DFT results

| Formula | Symmetry | System | Method | Mean nearest-neighbor separation [Å] | Extent of the slab's atomic coordinates along the surface normal [Å] | Minimum nearest-neighbour distance [Å] |
|---|---|---|---|---|---|---|
| Ga2AlPAs2(11-20) | P3m1 | 4.0 Å film | DFT-PBEsol | 2.349 | 2.580 | 2.283 |